Calculated properties

At the optB86b-vdW level, rhombohedral As3Te2 [No. 166] shows a cell volume per atom of 24 Å3/atom.